{"compound": "tungsten disulfide (WS2)", "space_group": "P63/mmc", "system": "2H polytype, in shear on (0001) along [1-100], other stresses relaxed", "method": "r2SCAN+rVV10", "shortest W–S bond length at peak stress among bonds present in the unstrained crystal [angstrom]": 2.4, "longest W-S distance at maximum stress among pairs that are neighbours in the undeformed lattice [angstrom]": 2.41}